Calculated properties

Cu2MgGeTe4 (space group I-42m, No. 121) by r2SCAN's bands fitted to HSE06's (with spin-orbit coupling) -> band gap used in the calculation (HSE06 with spin-orbit coupling) 0.71 eV
ZnAs (space group Pbca, No. 61) by r2SCAN's bands fitted to HSE06's (with spin-orbit coupling) -> band gap used in the calculation (HSE06 with spin-orbit coupling) 0.91 eV
chalcopyrite MgGeP2 by r2SCAN's bands fitted to HSE06's (with spin-orbit coupling) -> band gap used in the calculation (HSE06 with spin-orbit coupling) 2.07 eV
Bi3GaS6 (space group Cmc21) by r2SCAN's bands fitted to HSE06's (with spin-orbit coupling) -> band gap used in the calculation (HSE06 with spin-orbit coupling) 1.52 eV
AgGaTeS (space group Cc, No. 9) by r2SCAN's bands fitted to HSE06's (with spin-orbit coupling) -> band gap used in the calculation (HSE06 with spin-orbit coupling) 1.58 eV
SrGeOSe2 (space group P212121) by r2SCAN's bands fitted to HSE06's (with spin-orbit coupling) -> band gap used in the calculation (HSE06 with spin-orbit coupling) 3.35 eV
RbMoSbO6 (space group Ima2, No. 46) by r2SCAN's bands fitted to HSE06's (with spin-orbit coupling) -> band gap used in the calculation (HSE06 with spin-orbit coupling) 3.89 eV
InSe (space group P6_3mc, No. 186), temperature: 600, bands: hse06, carriers: electrons, doping: 19 by r2SCAN's bands fitted to HSE06's (with spin-orbit coupling) -> band gap used in the calculation (HSE06 with spin-orbit coupling) 1.14 eV
AlSe (space group P63/mmc) by r2SCAN's bands fitted to HSE06's (with spin-orbit coupling) -> band gap used in the calculation (HSE06 with spin-orbit coupling) 1.76 eV
Ga2GeTe (space group I-42d) by r2SCAN's bands fitted to HSE06's (with spin-orbit coupling) -> band gap used in the calculation (HSE06 with spin-orbit coupling) 1.14 eV
BaMgO2 (space group P3121) by r2SCAN's bands fitted to HSE06's (with spin-orbit coupling) -> band gap used in the calculation (HSE06 with spin-orbit coupling) 4.70 eV
AgZnGaS3 (space group C222, No. 21), temperature: 300, bands: hse06, carriers: holes, doping: 19 by r2SCAN's bands fitted to HSE06's (with spin-orbit coupling) -> band gap used in the calculation (HSE06 with spin-orbit coupling) 2.07 eV
Cu2CdSiSeS3 (space group Pmn2_1, No. 31), temperature: 600, bands: hse06, carriers: electrons, doping: 19 by r2SCAN's bands fitted to HSE06's (with spin-orbit coupling) -> band gap used in the calculation (HSE06 with spin-orbit coupling) 2.07 eV
rhombohedral Bi2Te3 (space group R-3m) by r2SCAN's bands fitted to HSE06's (with spin-orbit coupling) -> band gap used in the calculation (HSE06 with spin-orbit coupling) 0.08 eV
Li3N (space group P6_3/mmc, No. 194) by r2SCAN's bands fitted to HSE06's (with spin-orbit coupling) -> band gap used in the calculation (HSE06 with spin-orbit coupling) 2.30 eV
chalcopyrite AgGaTe2 by r2SCAN's bands fitted to HSE06's (with spin-orbit coupling) -> band gap used in the calculation (HSE06 with spin-orbit coupling) 0.99 eV
Cd3ZnSe4 (space group P-43m, No. 215) by r2SCAN's bands fitted to HSE06's (with spin-orbit coupling) -> band gap used in the calculation (HSE06 with spin-orbit coupling) 1.56 eV
MgZnSi2As4 (space group I-4, No. 82) by r2SCAN's bands fitted to HSE06's (with spin-orbit coupling) -> band gap used in the calculation (HSE06 with spin-orbit coupling) 1.76 eV
HfSe2 (space group P-3m1, No. 164) by r2SCAN's bands fitted to HSE06's (with spin-orbit coupling) -> band gap used in the calculation (HSE06 with spin-orbit coupling) 0.65 eV
PbSb2Te4 (space group R-3m, No. 166) by r2SCAN's bands fitted to HSE06's (with spin-orbit coupling) -> band gap used in the calculation (HSE06 with spin-orbit coupling) 0.16 eV
Mg5ZnO6 (space group C2/m) by r2SCAN's bands fitted to HSE06's (with spin-orbit coupling) -> band gap used in the calculation (HSE06 with spin-orbit coupling) 5.50 eV
AgCuAl2S4 (space group I-42m, No. 121) by r2SCAN's bands fitted to HSE06's (with spin-orbit coupling) -> band gap used in the calculation (HSE06 with spin-orbit coupling) 2.59 eV
ZrSnO3 (space group R-3, No. 148) by r2SCAN's bands fitted to HSE06's (with spin-orbit coupling) -> band gap used in the calculation (HSE06 with spin-orbit coupling) 2.92 eV
LiCuAl2Te4 (space group I-4, No. 82) by r2SCAN's bands fitted to HSE06's (with spin-orbit coupling) -> band gap used in the calculation (HSE06 with spin-orbit coupling) 2.42 eV